Computed values

Calculations on CsCoO2 in Cmce with r2SCAN+U yield a nearest neighbours (Co–O) of 1.80 Å and a nearest neighbours (Cs–O) of 3.07 Å.
Calculations on Mg5RhCu in Cmcm with r2SCAN yield a nearest neighbours (Mg–Cu) of 2.66 Å and a nearest neighbours (Mg–Rh) of 2.67 Å.
Calculations on Na2SiS3 in P2_1/c with r2SCAN shifted to the HSE06 gap yield a refractive index at long wavelengths of 1.99, an electronic permittivity of 3.96, a refractive index at 589 nm of 2.05, a birefringence at long wavelengths of 0.029, a birefringence at 589 nm of 0.030 and a Abbe number of 23.
Calculations on CrZn15 in P-6m2 with r2SCAN (remark: metallic, and in good metals electrons carry most of the heat) yield a bulk over shear modulus of 2.50, a longitudinal sound speed of 4.37 km/s, a transverse sound speed of 2.23 km/s, a mean sound speed of 2.50 km/s, a Debye temperature of 308 K and a minimum lattice thermal conductivity of 0.84 W/(m K).